First-principles data

| Compound | Space group | System | Functional | Remark | Result |
|---|---|---|---|---|---|
| orthorhombic SrLaAg10 | Pmmm | - | r2SCAN+SOC | - | mean density of states in a window of roughly ±0.4 eV centred on EF 0.478 states/eV per atom |
| orthorhombic Nb3GeC | Cmcm | - | GGA-PBEsol | - | mean density of states in a window of roughly ±0.4 eV centred on EF 0.436 states/eV per atom |
| tetragonal HfZr3NbN5 | I4mm | substitutional Se on the N site (Se_N) (next to 4 Hf, 1 Nb and 1 Zr), 1 of 25 replaced | TM | - | mean density of states in a window of roughly ±0.4 eV centred on EF 0.346 states/eV per atom |
| full-Heusler MnCo2Al | - | substitutional Pt on the Co site (Pt_Co), 1 of 16 replaced | HSE | - | mean density of states in a window of roughly ±0.4 eV centred on EF 0.428 states/eV per atom; spin polarisation in the vicinity of the Fermi level -26.65 %; total spin magnetic moment of the cell 42.49 Bohr magnetons; largest on-site spin moment 3.528 Bohr magnetons |
| B2 RuAl | Pm-3m | - | LDA | - | mean density of states in a window of roughly ±0.4 eV centred on EF 0.755 states/eV per atom |
| rhombohedral Ca2Pd3Si | R-3m | substitutional Ge on the Si site (Ge_Si), dopant: Ge, 12.5% | HSE | - | mean density of states in a window of roughly ±0.4 eV centred on EF 0.232 states/eV per atom |
| monoclinic Sr3Zn2Sn2 | C2/m | substitutional Y on the Sr site (Y_Sr) (12-fold site), 1 of 15 replaced | BEEF-vdW | - | mean density of states in a window of roughly ±0.4 eV centred on EF 0.494 states/eV per atom |
| Zr2TiSe3Te3 | P3m1 | As substituting for Se (site 3 of 3), 1 in 12 | r²SCAN | doubtful: the average over energy may be far from the value at the Fermi level itself, and can even change the other way | mean density of states in a window of roughly ±0.4 eV centred on EF 0.253 states/eV per atom |
| orthorhombic SrIrIn4 | Pmma | substitutional Pb on the In site (Pb_In) (next to 2 Ir), 1 of 16 replaced | optB88-vdW | - | mean density of states in a window of roughly ±0.4 eV centred on EF 0.273 states/eV per atom |
| orthorhombic Ca2Pd3AgSb4 | C222 | substitutional Co on the Pd site (Co_Pd) (5-fold site), 1 of 9 replaced | HSE | - | mean density of states in a window of roughly ±0.4 eV centred on EF 0.325 states/eV per atom |
| trigonal Co7Pd2Ni5 | P3m1 | substitutional Au on the Pd site (Au_Pd) (next to 6 Ni and 6 Pd), dopant: Au, 16.7% | r²SCAN | - | mean density of states in a window of roughly ±0.4 eV centred on EF 0.974 states/eV per atom; spin polarisation in the vicinity of the Fermi level -69.96 %; total spin magnetic moment of the cell 50.48 Bohr magnetons; largest on-site spin moment 1.994 Bohr magnetons |
| hexagonal Mg4Zn3 | P6/mmm | substitutional In on the Mg site (In_Mg) (14-fold site), 1 of 24 replaced | GGA-PBEsol | - | mean density of states in a window of roughly ±0.4 eV centred on EF 0.321 states/eV per atom |
| tetragonal Cu5Al4 | I4/mmm | substitutional Ni on the Cu site (Ni_Cu) (next to 4 Al and 8 Cu), 1 of 15 replaced | AM05 | - | mean density of states in a window of roughly ±0.4 eV centred on EF 0.281 states/eV per atom |
| Heusler ScPd2Pb | - | neutral Sc vacancy defect (v_Sc), 32-site supercell | GGA-PBEsol | - | mean density of states in a window of roughly ±0.4 eV centred on EF 0.514 states/eV per atom |
| tetragonal La2PdNi3As4 | P-4m2 | - | r²SCAN | doubtful: the average over energy may be far from the value at the Fermi level itself, and can even change the other way | mean density of states in a window of roughly ±0.4 eV centred on EF 0.468 states/eV per atom |
| ZrAu2 | I4/mmm | Cd substituting for Au, 1 in 18 | GGA-PBEsol | - | mean density of states in a window of roughly ±0.4 eV centred on EF 0.553 states/eV per atom |
| tetragonal RuFeIr6 | P4/mmm | substitutional Ni on the Ru site (Ni_Ru), 1 of 4 replaced | r²SCAN | - | mean density of states in a window of roughly ±0.4 eV centred on EF 0.895 states/eV per atom; spin polarisation in the vicinity of the Fermi level -2.80 %; total spin magnetic moment of the cell 1.83 Bohr magnetons; largest on-site spin moment 3.316 Bohr magnetons |
| γ-Nb4N3 | I4/mmm | substitutional P on the N site (P_N) (site 2 of 2), 1 of 15 replaced | HSE12s | - | mean density of states in a window of roughly ±0.4 eV centred on EF 0.355 states/eV per atom |
| orthorhombic Ba2AgCu | Pmc21 | - | r²SCAN | - | mean density of states in a window of roughly ±0.4 eV centred on EF 0.681 states/eV per atom |
| NbVAl2 | P4/mmm | - | r2SCAN+SOC | - | mean density of states in a window of roughly ±0.4 eV centred on EF 0.604 states/eV per atom |
| tetragonal Ti8N4O | P-4m2 | substitutional C on the N site (C_N) (site 2 of 3), 1 of 8 replaced | GGA-PBEsol | - | mean density of states in a window of roughly ±0.4 eV centred on EF 0.579 states/eV per atom |
| tetragonal NbRuPt2 | P4/mmm | substitutional Cu on the Pt site (Cu_Pt), dopant: Cu, 6.25% | HSE | - | mean density of states in a window of roughly ±0.4 eV centred on EF 0.406 states/eV per atom |
| GdFe5 | P6/mmm | - | PBEsol+U+SOC | - | mean density of states in a window of roughly ±0.4 eV centred on EF 1.006 states/eV per atom; largest on-site spin moment 6.998 Bohr magnetons; highest atom-resolved orbital moment mL in absolute value 0.043 Bohr magnetons |
| tetragonal MgCr5S8 | I-4m2 | - | TM | - | mean density of states in a window of roughly ±0.4 eV centred on EF 0.296 states/eV per atom; spin polarisation in the vicinity of the Fermi level 98.03 %; largest on-site spin moment 3.503 Bohr magnetons |